First-principles data

r2SCAN+rVV10 predicts that SrO-terminated tetragonal SrTiO3(001), initially clean, with 0.8 HCl nm⁻² adsorbed (1.21 nm² supercell) (remark: from a provisional projection) has a baseline mean ICOHP per surviving Sr–O back bond, prior to modification, surface Sr that goes on to bond 1 added Cl of -0.63 eV and an average Sr-O back-bond ICOHP after surface modification (unbroken bonds, surface Sr with 1 added Cl) of -0.58 eV. optB88-vdW//rev-vdW-DF2 gives the reaction IrO(CH2CHCHCH2)* → Ir(CH2CHCHCH2)* + O* on Ir(211) (remark: the same calculation in rev-vdW-DF2 missed its lab check) a barrier height from the adsorbed reactant to the transition state of 0.53 eV. transition-state theory on HSE06-D3(BJ)//r2SCAN+rVV10 gives the reaction S-H* + TiCl4 → S-TiCl3* + HCl (first ligand exchange) on Ge(100)-(2×1) with 0.5 ML SH and 0.5 ML H, one of each per dimer, every SH on the same side of the dimer row (1.28 nm² supercell) (remark: r2SCAN+rVV10 missed its lab check on barriers) a log10 k_ads→TS (k in s⁻¹) at 300 °C of 6.4 and a log10 k_ads→TS (k in s⁻¹) at 400 °C of 7.3. DFT-r2SCAN predicts that an H atom (neighbours Ga at 1.65 Å (which has 3 O), Zn at 1.81 Å (3 O); nearest O at 2.81 and 2.81 Å) at an O vacancy holding one H (charge +1; as H on metal; the missing O was bonded to 1 Ga and 2 Zn; nearest metals Ga at 1.8 Å, Zn at 2.1 Å, Zn at 2.8 Å, Zn at 3.2 Å and Zn at 3.3 Å) in a-In–Ga–Zn–O with cation ratio In:Ga:Zn = 1:1:4 (remark: such values missed their lab check, which had only other elements; a learned potential made the glass) has a ²H NMR quadrupolar coupling parameter C_Q of 0.065 MHz and a η (EFG) of 0.30. DFT-HSE06 gives a vacant oxygen site near the boundary between the Al2O3 overlayer and arsenic-terminated In0.5Ga0.5As(001) (3.6 Å into the amorphous Al2O3 from interface 2, the lower As-terminated (001) face of In0.5Ga0.5As against Al2O3, at a site bonded to 3 Al, Fermi level at the VBM of In0.5Ga0.5As, against O2 molecules) (remark: one site in one model; includes a wider rearrangement of the stack; not checked against measurements) an E_f (q = +1) of 6.24 eV. r2SCAN-D4/SMD//B3LYP-D4 predicts that the aqueous cleavage of the Si-H bond of SiH2(NH2)-H (a cluster model of hydrogen-rich nitride or polysilazane) by F⁻ (3 additional explicit H₂O, etchant at 1 mol L⁻¹, associative reaction path) (remark: this method missed its lab check) has a reactant-complex free energy at 25 °C, referenced to the free reactants of 25.9 kJ mol⁻¹, a first transition-state free energy referenced to the reactants at infinite separation (silicon–fluorine bond formation, 25 °C) of 41.1 kJ mol⁻¹, a Gibbs free energy at 25 °C of adduct intermediate Int1 referenced to the infinitely separated reactants of 32.2 kJ mol⁻¹, a Gibbs free energy of the second transition state (H transfer) relative to the separated reactants at 25 °C of 37.1 kJ mol⁻¹, a G(INT2, adduct) − G(separated reactants) at 25 °C of 23.7 kJ mol⁻¹ and a ΔG(TS3, Si–O formation) vs. separated reactants at 25 °C of 55.2 kJ mol⁻¹. PBEsol ΔSCF on r2SCAN+rVV10 geometries gives a Si atom (bonded to 3 O and C) of intact adsorbed (3-aminopropyl)triethoxysilane on hydroxylated m-ZrO2(-111) at a bridging OH coverage of 4.5 nm⁻² (areal coverage of 0.75 per square nanometer) (remark: not checked against measurements; a bond of the surface opens) a core-level Si 2p3/2 binding-energy shift (relative to Si bonded to 3 O and C in gaseous APTES) of 0.21 eV. r2SCAN+rVV10 on r2SCAN geometries gives one impact of a neutral 50 eV Ar atom on silicon (111) capped with CH3, one group per top silicon atom (normal incidence at 0 K, aimed 0.1 Å off the highest Si, the path missing an H 2.3 Å above the top by 0.96 Å and a second H 2.3 Å above the top by 0.99 Å) (remark: not checked against measurements; a longer run might end differently; one trajectory, not a mean) a net energy change after the Ar impact: relaxed slab with the Ar plus whatever left it at rest, minus pristine slab plus free Ar of 12.17 eV. HSE06 on r2SCAN geometries predicts that an H atom (neighbours Ga at 1.63 Å (which has 4 O); nearest O at 2.48 and 2.64 Å) at an O vacancy holding one H (charge -1; as H on metal; the missing O was bonded to 1 In, 2 Ga and 1 Zn; nearest metals Ga at 1.6 Å, Ga at 1.8 Å, Zn at 2.5 Å, In at 2.8 Å and Ga at 3.3 Å) in a-In–Ga–Zn–O with cation ratio In:Ga:Zn = 2:3:1 (remark: such values missed their lab check, which had only other elements; a learned potential made the glass; metals trap two of the electrons, and in HSE06 such forms are almost never as stable as charge +1) has a ²H NMR quadrupolar coupling parameter C_Q of 0.056 MHz and a η (EFG) of 0.09. DD-PBE0 on HSE06 geometries predicts that Os on Ga's site in zinc-blende GaP (F-43m) (charge 0, spin 1/2, about C3v symmetry, nucleus: P with 1 Os at 2.27 Å and 3 Ga at 2.37 to 2.40 Å, 2.27 Å from the atom with the most spin, mean of 3 alike) has a Voronoi atomic spin population ρ of 0.040 electrons. r2SCAN ΔSCF predicts that the O atom (of those within 4 Å) whose 1s level changes most at an O vacancy holding one H (charge +1) in a-Ga-Zn-O (cation ratio Ga:Zn = 1:5) (remark: not checked against measurements; a learned potential made the glass; without the cell's charged background, about 0.2 eV higher per unit of positive charge; some sites include a lasting rearrangement of the glass) has an O 1s XPS binding-energy shift from the element's mean in the defect-free film (22-site average) of 0.14 eV, a XPS binding-energy shift of O 1s from the oxygen average in the defect-free film (lowest value among 22 sites) of -0.63 eV, an O 1s core-level binding energy shift relative to the O average in the defect-free film (maximum over 22 sites) of 0.93 eV, a mean O 1s binding-energy shift of the 7 sites coordinated by 1 Ga and 2 Zn, referenced to the mean for O in the defect-free film of -0.10 eV, a mean O 1s binding-energy shift of the 7 sites coordinated by 1 Ga and 3 Zn, referenced to the mean for O in the defect-free film of 0.61 eV and a mean O 1s core-level binding-energy shift over the 4 sites bonded to 3 Zn (relative to the O mean in the defect-free film) of -0.48 eV. DD-PBE0 on HSE06 geometries gives the Li interstitial adjacent to Al at the Si position in α-quartz silicon dioxide (charge -1, spin 1/2, about C1 symmetry, nucleus: O with 2 Si at 1.66 to 1.73 Å and 1 Li at 1.83 Å, 1.73 Å from the atom with the most spin) (remark: this charge is never the stable one) a Fermi contact hyperfine coupling a_iso of ¹⁷O of -166 MHz, a uniaxial hyperfine constant b of the oxygen-17 nucleus (A∥ = a + 2b) of -30.4 MHz and a Voronoi atomic spin population ρ of 0.179 electrons. RPBE gives regular Si-O bonding site near the all-amorphous interface of HfO2 on SiO2 (1.3 Å into the amorphous SiO2 from interface 1, total charge 0, reaction: among the atoms of Si-O + NH3, a step that breaks Hf-O, Hf-O, Si-O, Si-N and N-H and forms Si-N and O-H) (remark: one path at one site in one model; may include a change elsewhere in the stack; not checked against measurements) an initial-state energy on the reaction path, measured from the bare neutral site and isolated NH3 of 0.96 eV and a final-state energy relative to the isolated neutral site and gas-phase NH3 of 1.38 eV. HSE06-D3(BJ) on r2SCAN+rVV10 geometries gives one S atom on free-standing monolayer 1H-WSe2 with one Se vacancy in the upper face (at the transition state for passing through) (remark: bonds of the sheet break open) a calculated band gap at Γ for a periodic sheet of 80 atoms of 0.91 eV. DFT-HSE06 predicts that Re at the In position in ordered In0.125Al0.875N (Cm) (ordered phase of the alloy) has a zero-phonon line for hole capture in charge state +1 of 2.33 eV, a structural relaxation energy after a defect of charge +1 captures a hole of 0.65 eV, an average phonon energy ⟨ħω⟩ for hole trapping at a defect of charge +1 of 74 meV, a S (Huang–Rhys, lower bound) for h⁺ capture at q = +1 of 8.8, a ΔEb (classical, nonradiative hole capture, q = +1) of 1.10 eV and a peak emission energy Eem for hole capture at charge +1 (if radiative) of 1.69 eV. DFT-r2SCAN predicts that an ordered alloy with B substituting for 1 of 8 In atoms in indium(III) phosphide (F-43m) (charge-neutral In7BP8 cell with F-43m symmetry, under [111] uniaxial tensile stress, remaining stresses zero) (remark: the structure may change to another form before the highest stress) has a length of the most stretched B–P bond at 20.3% tensile strain of 4.092 Å, a length of the most stretched B–P bond at 21.4% tensile strain of 4.154 Å, a length of the most stretched B–P bond at 22.8% tensile strain of 4.243 Å and a length of the most stretched B–P bond at 25.3% tensile strain of 4.384 Å. DFT-r2SCAN predicts that the Br interstitial in theta-aluminium oxide (in the energetically most favorable arrangement on its migration route) (remark: not checked against measurements) has a V_rel (q = +1, EF = VBM) of 19.4 Å^3 and a relaxation volume for q = +1, EF at the CBM of 26.5 Å^3. r2SCAN-D4/SMD//B3LYP-D4 predicts that CH3C(O)OOH + SiF3(SiH2PH2) → CH3COOH + SiF3(OSiH2PH2) (in water) (undissociated species, c = 1 mol/L, pure H2O as implicit solvent only) (remark: checked against only a few measurements) has a ΔG_rxn at 25 °C of -522.6 kJ mol⁻¹. DFT-r2SCAN predicts that Na on Sn's site next to interstitial H in α-SnO (P4/nmm) (charge 0, C1 symmetry, atom: the defect's H, with 1 O and 1 Na as neighbours) has a single-atom spring constant k_max along the stiffest direction with all other atoms clamped of 39.7 eV/Å², an intermediate principal value of the onsite force-constant tensor Φii (all other atoms clamped) of 3.05 eV/Å², a lowest eigenvalue of the single-atom Hessian (all other atoms frozen) of 2.10 eV/Å² and a H − D isotopic difference in harmonic zero-point vibrational energy (ZPVE) of 87 meV. DFT-r2SCAN gives Si_Ru in a Ru(0001)/amorphous Al2O3/Ru(0001) structure (outermost electrode layer at interface 1, site coordinated by 1 O + 9 Ru, 10.5×10¹³ cm⁻²) (remark: one site in one model; only its sign was checked against measurements) a ΔSBH for electrons (positive = increase in effective work function) of -0.10 eV. r2SCAN+rVV10 gives the etch step XeF2(g) → F (on 3 Ta) + XeF (near the surface, with no covalent bond to it) (XeF2 breaking its Xe-F bond) on clean Ta-terminated θ-TaN(0001) (0.89 nm² supercell) (remark: its electronic state is in doubt; the surface is metastable, as it has a lower form) a zero-point contribution to the reaction energy, referenced to the separated reactants and taken to the product of 0.01 eV. rev-vdW-DF2//r2SCAN+rVV10 predicts that the removal of one surface atom as CCl4(g) on initially clean diamond(100)-(2×1) with symmetric dimers after adsorption of 11.9 Cl atoms per nm² (1.01 nm² supercell) (remark: not checked against measurements; an upper bound; its electronic state is in doubt; r2SCAN+rVV10's magnetism here may be an artefact) has a removal energy at the easiest site found, with any ligands taken from the surface of 2.69 eV. DFT-PBEsol predicts that randomly placed Ru atoms on Al sites in Al3Sc (Pm-3m) (5.8 per 100 lattice sites, or 8% of the Al sites) has a root mean square deviation (RMSD) of atomic positions from the lattice sites of 0.09 Å and a greatest principal strain in any simulation cell with respect to the perfect crystal of equal volume, uncertain by ≤2 points of 0.1 %. r2SCAN+rVV10 gives a surface N atom (bonded to 3 Ti, and to Al of the adsorbate; level with the adsorbate-free surface's top heavy atom) beside the adsorbed product of the step N-H* + AlMe2(OiPr) → N-AlMe(OiPr)* + CH4 on (111) surface of TiN with a full NH overlayer where the next nitrogen layer would lie (areal coverage of 1.08 per square nanometer) (remark: an idealized termination; the product may have lower forms) a shortest N–Ti bond length of 1.96 Å, a maximum bond distance r_max(N–Ti) of 2.06 Å and an interatomic distance of the N-Al bond (substrate to adsorbate) of 1.88 Å.